monoclinic AlAu4Ag4 (Cm, #8) (under biaxial strain of +2% in the (001) plane) was studied in EAM (force field), where its energy relative to the unstrained cell equals 3.211 meV/atom and its mean in-plane stress, positive in tension equals 1.406 GPa.

cubic Ni5U (F-43m, #216) ((111)-plane biaxial strain: +4.5%, cell clamped out of plane) was studied in DFT (r2SCAN), where its energy relative to the unstrained cell equals 65.92 meV/atom and its mean in-plane stress, positive in tension equals 16.76 GPa.